Task: estimate the r²SCAN result for GaAgScLa (space group F-43m).
Answer: abs. cross section per particle volume (small sphere in water, 400–700 nm) 15 μm²/μm³ and abs. cross section per particle volume (small sphere in water, 700–1350 nm) 6.1 μm²/μm³

Task: estimate the r2SCAN+rVV10 result for CdPt<sub>2</sub>Rb<sub>2</sub> (space group R-3m).
Answer: abs. cross section per particle volume (small sphere in water, 400–700 nm) 36 μm²/μm³ and abs. cross section per particle volume (small sphere in water, 700–1350 nm) 16 μm²/μm³

Q: What does r²SCAN give for Pd3Pt2Ag3 (space group Immm)?
A: The abs. cross section per particle volume (small sphere in water, 400–700 nm) is 19 μm²/μm³ and the abs. cross section per particle volume (small sphere in water, 700–1350 nm) is 4.0 μm²/μm³.

Task: estimate the r²SCAN result for La3Rh4Ga4 (space group I-43m).
Answer: abs. cross section per particle volume (small sphere in water, 400–700 nm) 16 μm²/μm³ and abs. cross section per particle volume (small sphere in water, 700–1350 nm) 6.5 μm²/μm³